First-principles data

1. bixbyite In2O3 (space group Ia-3), Ru on In's site, on the In site with 6 O neighbours at a mean 2.18 Å, net spin 2 μB at charge +1 and 1 μB at charge 0: r²SCAN (remark: one charge would lose its carrier to a band; the host also self-traps holes; such values missed their lab check) full width at half maximum of the emission band at 0 K for hole capture at charge 0 0.42 eV
2. a single Al adatom at a B step (with a triangular microfacet), with Mg in every second site of its edge, of Al(111): transition-state theory on RPBE with r2SCAN+rVV10's prefactor (remark: the same calculation in r2SCAN+rVV10 missed its lab check on barriers; the added element's arrangement is assumed) step-edge diffusion hop rate per path along the lower side of the step at 25 °C 60000 s⁻¹, step-edge diffusion hop rate per path along the lower side of the step at 100 °C 2.2e+06 s⁻¹, step-edge diffusion hop rate per path along the lower side of the step at 250 °C 1.4e+08 s⁻¹, step-edge diffusion hop rate per path along the lower side of the step at 400 °C 1.4e+09 s⁻¹
3. non-crystalline HfO2 layer over a non-crystalline In2O3 underlayer, O atom (bonded to 1 Al at 1.82 Å and 2 In at 2.09 to 2.28 Å; bonded to the added Al; 3.2 Å into the amorphous In2O3 from the interface) at Al on In's site with added H (charge +3; 4.1 Å into the amorphous In2O3 from the interface) in a stack: r2SCAN ΔSCF on HSE06 geometries (remark: atoms' shifts narrowly missed their lab check; one small model of the interface; includes a wider rearrangement of the stack) O 1s CLS vs. mean BE inside defect-free a-In2O3 0.28 eV
4. aqueous cleavage of the Si-H bond of SiF3-H by F⁻ with NH4⁺, with 3 extra water molecules treated explicitly, 1 mol L⁻¹ preassembled etchant, via an associative pathway: r2SCAN-D4/SMD//B3LYP-D4 (remark: this method missed its lab check) Gibbs free energy barrier at 25 °C (largest rise from the reactants or any preceding minimum) 44.7 kJ/mol, log10 of the pseudo-first-order Eyring rate constant per bond in s⁻¹ at 25 °C and 1 mol/L preassociated etchant 5.0
5. (0001) face of ruthenium with 25% of its hcp hollows filled by oxygen in a 2×2 superstructure, C atom (bonded to 2 H, C and Si) of intact adsorbed (3-aminopropyl)triethoxysilane, θ = 0.57 nm⁻²: RPBE ΔSCF on r2SCAN+rVV10 geometries (remark: not checked against measurements) core-level C 1s binding-energy shift (relative to C bonded to 2 H, C and Si in gaseous APTES, after adding the adsorbate-free surface's work function) 0.45 eV
6. the reactant complex of the gas-phase ligand exchange NiHCl + SiH4 → NiH2 + SiH3Cl, triplet: r2SCAN-D4//ωB97X-D3(BJ) (remark: not checked against measurements) 298 K enthalpy referenced to the isolated reactants -50.0 kJ/mol
7. B-Ta2O5 (space group C2/c), interstitial Co, with the pure elements as reservoirs: r2SCAN with HSE06 band edges (remark: a lower state may be missing; not checked against measurements) midgap formation energy -0.82 eV, preferred defect charge q with the electron chemical potential at mid-gap 2 e
8. Mo (space group Im-3m), cleavage fracture along a (100) sheet of H_i defects, H areal density 5.03 nm⁻², i.e. 1 per 2 in-plane primitive cells, uncharged cell, interlayer spacing 1.58 Å at the cut: r²SCAN (remark: r2SCAN probably overstates the clean faces' magnetism) unrelaxed W_sep at large separation 6.329 J m⁻²
9. surface reaction CH3N(CH2)CH3* → CH3N(CH)CH3* + H* over θ-CuAl2(101) (Al/Cu termination): r2SCAN+rVV10//rev-vdW-DF2 (remark: not checked against measurements) energy change of the surface reaction, each species adsorbed on its own 0.44 eV
10. free-standing 1T-HfSe2 monolayer with Co at the Hf site: dielectric-dependent range-separated hybrid r2SCAN (remark: such values missed their lab check) (-2/-1) defect level above the top of the valence band 1.11 eV, (-2/-1) defect level below the bottom of the conduction band 0.95 eV, ε(-1/-2) − E_vac -5.38 eV
11. gas-phase reaction [ZnMe(OEt)]2 → 2 ZnMe(OEt): a collision-limit estimate on r2SCAN-D4//PBE0-D3(BJ) (remark: not checked against measurements) common logarithm of an upper bound on the high-pressure-limit rate constant in s⁻¹ at 200 °C 2.2, common logarithm of an upper bound on the high-pressure-limit rate constant in s⁻¹ at 300 °C 5.1, common logarithm of an upper bound on the high-pressure-limit rate constant in s⁻¹ at 400 °C 7.2
12. quartz (SiO2) (space group P3_221), Zr_{Si}–C_{O}, most favourable atomic arrangement for each defect charge: DD-r2SCAN (remark: depends on the cell's size; not checked against measurements) relaxation volume for q = +2, EF at the VBM 5.0 Å³, trace of the relaxation volume tensor for q = +2, EF at the CBM 46.4 Å³, strain derivative of the defect formation energy, dE_f/dε, for biaxial tension in the (001) plane, q = +2, EF at the VBM -65 meV/%, strain derivative of the defect formation energy for uniaxial stress along [100] (tensile strain positive), charge state +2, EF at the VBM, minimum over defect orientations -154 meV/%, strain coefficient of the formation energy (tension positive) for uniaxial loading along [100] with free lateral relaxation, most positive over orientations, charge +2, Fermi level at EV 68 meV/%
13. S_N substitutional at a three-Ga-backed N dangling-bond site near the Al2O3/GaN(0001) interface, 1.3 Å deep in GaN, interface 2, N-face (000-1) GaN/Al2O3: HSE (remark: one site in one model; not checked against measurements) passivation reaction energy (negative if exothermic) exchanging atoms with orthorhombic S8 and N2 molecules (Fermi level at mid-gap of GaN) -1.85 eV
14. beta-Ga2O3, Sn_{Ga}–Mg_{Ga}, most favourable atomic arrangement for each defect charge: DD-r2SCAN (remark: not checked against measurements) Ω_rel at q = 0 8.6 Å³, dE_f/dε for biaxial strain in the (001) plane, tension positive, q = 0 -149 meV/%, strain coefficient of the formation energy for uniaxial stress along [100], tension positive, charge state q = 0 -34 meV/%
15. bilayer of BiTeI (Te-Bi-I from the bottom) with its upper layer shifted 5/12 of the cell's long diagonal from AbC CaB stacking, A/B/C lettering from the lowest plane up, upper case for anions, AbC AbC at a shift of 1/3: r2SCAN+rVV10 (remark: not checked against measurements) E − E(AbC AbC) 12.49 meV per unit cell, interlayer gap Δz between the interfacial atomic planes 3.380 Å, potential step ΔV (upper minus lower vacuum) -802.8 mV
16. 4H-SiC (space group P63mc), Ca on Si's site, 4H polytype, charge +1, spin 3/2, on the quasi-cubic site of Si, about Cs symmetry, nucleus: Si with 4 C at 1.86 to 1.89 Å, 1.86 Å from the atom with the most spin, mean of 6 alike: HSE (remark: a state with opposed spins is lower; the ground state is unsure; the isotropic part lacks core polarization) isotropic HFCC of ²⁹Si 9.30 MHz, b(²⁹Si) (A∥ = a + 2b) 0.15 MHz